Simulation summary

When RuAl2 (I4/mmm) is calculated with r2SCAN, the unit-cell edge length a is 3.121 Å and the lattice constant c is 8.447 Å.